First-principles data

amorphous Al2O3 with 7.2 F per nm², Al atom (bonded to 2 C and Cl, and to F of the surface) of intact adsorbed AlMe2Cl, coverage 0.90 per nm² / PBEsol ΔSCF on r2SCAN+rVV10 geometries (remark: not checked against measurements; one small patch, and a learned potential made the glass; the surface is metastable, as it has a lower form; a bond of the surface opens) / ΔE_B(Al 2p3/2) relative to gaseous Me2AlCl (reference Al bound to 2 C and Cl): -0.44 eV